Calculated properties

Crystal  Symmetry  Functional  Result
NaBaAs  F-43m  PBEsol  Voigt–Reuss–Hill shear modulus 11.73 GPa; VRH-averaged elastic modulus E 30.89 GPa; elastic stiffness constant C$_{11}$ 52.63 GPa; elastic stiffness constant C$_{12}$ 15.88 GPa; elastic stiffness constant C$_{44}$ 8.61 GPa
Mg3HfTi2Ir3Ga3  Imm2  PBEsol  Voigt–Reuss–Hill shear modulus 58.43 GPa; VRH-averaged elastic modulus E 156.1 GPa; max. Γ phonon freq. (computed cell) 365.4 cm^-1; enthalpy of mixing ΔH$_{mix}$ from the F-43m end members MgTiIrGa and MgHfIrGa 1.315 meV/atom; isotropic Poisson ratio (VRH) 0.336; longitudinal wave velocity of the polycrystalline aggregate 4.781 km/s
Na3BiS4  I-42m  PET-OMAD-S (machine-learned potential)  Voigt–Reuss–Hill shear modulus 5.59 GPa; VRH-averaged elastic modulus E 15.51 GPa; elastic stiffness constant C$_{11}$ 29.00 GPa; elastic stiffness constant C$_{12}$ 21.12 GPa; elastic stiffness constant C$_{13}$ 20.47 GPa; elastic stiffness constant C$_{33}$ 25.47 GPa
Al1 In5 N1 P5  Cm  PBEsol  Voigt–Reuss–Hill shear modulus 34.26 GPa; VRH-averaged elastic modulus E 89.28 GPa; isotropic Poisson ratio (VRH) 0.303; empirical Vickers hardness estimate 5.173 GPa; longitudinal wave velocity of the polycrystalline aggregate 5.078 km/s; aggregate shear-wave velocity V$_{S}$ 2.700 km/s
Ti3Mo3Si4  Amm2  PET-OMAD-S (machine-learned potential)  Voigt–Reuss–Hill shear modulus 108.9 GPa; VRH-averaged elastic modulus E 272.6 GPa; isotropic Poisson ratio (VRH) 0.252; longitudinal wave velocity of the polycrystalline aggregate 7.212 km/s; aggregate shear-wave velocity V$_{S}$ 4.155 km/s; θ$_{D}$ from the mean sound velocity 565.7 K
ordered PtSe$_{0.5}$S$_{0.5}$  Fmmm  r²SCAN  Voigt–Reuss–Hill shear modulus 29.23 GPa; VRH-averaged elastic modulus E 81.56 GPa; max. Γ phonon freq. (computed cell) 397.4 cm^-1; isotropic Poisson ratio (VRH) 0.395; longitudinal wave velocity of the polycrystalline aggregate 4.043 km/s; aggregate shear-wave velocity V$_{S}$ 1.682 km/s
Ga2 Mg1 Nb1  P4/mmm  PET-OMAD-S (machine-learned potential)  Voigt–Reuss–Hill shear modulus 58.09 GPa; VRH-averaged elastic modulus E 145.6 GPa; elastic stiffness constant C$_{11}$ 135.0 GPa; elastic stiffness constant C$_{12}$ 72.41 GPa; elastic stiffness constant C$_{13}$ 71.25 GPa; elastic stiffness constant C$_{33}$ 198.8 GPa
K5AuI4  I4/mmm  PET-MAD-S 1.6+D3(BJ) (machine-learned potential)  Voigt–Reuss–Hill shear modulus 7.23 GPa; VRH-averaged elastic modulus E 18.33 GPa; elastic stiffness constant C$_{11}$ 22.71 GPa; elastic stiffness constant C$_{12}$ 14.64 GPa; elastic stiffness constant C$_{13}$ 2.07 GPa; elastic stiffness constant C$_{33}$ 35.37 GPa
Ge1 Sb1 Sc2  R-3m  MACE-MPA-0 (machine-learned potential)  Voigt–Reuss–Hill shear modulus 17.19 GPa; VRH-averaged elastic modulus E 47.31 GPa; elastic stiffness constant C$_{11}$ 84.21 GPa; elastic stiffness constant C$_{12}$ 43.74 GPa; elastic stiffness constant C$_{13}$ 59.77 GPa; elastic stiffness constant C$_{33}$ 83.61 GPa
ordered ScGa$_{0.5}$Al$_{1.5}$  Pmm2  MACE-MPA-0 (machine-learned potential)  Voigt–Reuss–Hill shear modulus 62.86 GPa; VRH-averaged elastic modulus E 148.7 GPa; isotropic Poisson ratio (VRH) 0.183; longitudinal wave velocity of the polycrystalline aggregate 6.646 km/s; aggregate shear-wave velocity V$_{S}$ 4.140 km/s; θ$_{D}$ from the mean sound velocity 516.8 K
beta-NiS  -  PET-OMAD-S (machine-learned potential)  Voigt–Reuss–Hill shear modulus 62.64 GPa; VRH-averaged elastic modulus E 164.0 GPa; elastic stiffness constant C$_{11}$ 233.0 GPa; elastic stiffness constant C$_{12}$ 82.37 GPa; elastic stiffness constant C$_{13}$ 110.3 GPa; elastic stiffness constant C$_{33}$ 216.9 GPa
ordered Cd$_{0.6}$Hg$_{0.4}$Se$_{0.6}$Te$_{0.4}$  Cm  MACE-MPA-0+D3(BJ) (machine-learned potential)  Voigt–Reuss–Hill shear modulus 11.82 GPa; VRH-averaged elastic modulus E 32.36 GPa; max. Γ phonon freq. (computed cell) 179.4 cm^-1; isotropic Poisson ratio (VRH) 0.369; longitudinal wave velocity of the polycrystalline aggregate 2.963 km/s; aggregate shear-wave velocity V$_{S}$ 1.349 km/s
beta-SrBr2  Fm-3m  r²SCAN  Voigt–Reuss–Hill shear modulus 11.25 GPa; VRH-averaged elastic modulus E 30.11 GPa; elastic stiffness constant C$_{11}$ 63.49 GPa; elastic stiffness constant C$_{12}$ 14.70 GPa; elastic stiffness constant C$_{44}$ 6.30 GPa; max. Γ phonon freq. (computed cell) 136.6 cm^-1
Hg1 N1 Zr2  Cmcm  PET-OMat-S (machine-learned potential)  Voigt–Reuss–Hill shear modulus 64.16 GPa; VRH-averaged elastic modulus E 165.7 GPa; isotropic Poisson ratio (VRH) 0.291; longitudinal wave velocity of the polycrystalline aggregate 4.751 km/s; aggregate shear-wave velocity V$_{S}$ 2.578 km/s; θ$_{D}$ from the mean sound velocity 332.6 K
Cd2Al2Se3Te2  P-3m1  rVV10  Voigt–Reuss–Hill shear modulus 16.18 GPa; VRH-averaged elastic modulus E 41.97 GPa; elastic stiffness constant C$_{11}$ 70.18 GPa; elastic stiffness constant C$_{12}$ 29.25 GPa; elastic stiffness constant C$_{13}$ 16.86 GPa
Zn4PbGeO8  F-43m  PBEsol  Voigt–Reuss–Hill shear modulus 42.94 GPa; VRH-averaged elastic modulus E 118.3 GPa; elastic stiffness constant C$_{11}$ 196.4 GPa; elastic stiffness constant C$_{12}$ 144.0 GPa; elastic stiffness constant C$_{44}$ 59.76 GPa; isotropic Poisson ratio (VRH) 0.378